Computed values

rVV10 run on monoclinic Sn2S3 [P21/m, no. 11] finished: calculated electronic band gap = 0.2 eV [observed: Sn2S3 (Pnma): band gap = 1.09 eV]